Computed values

We ran LDA on Zr3CN (R32) (remark: doubtful: it includes the strain energy of another functional's geometry) and found that its formation energy per atom is -1.33 eV per atom.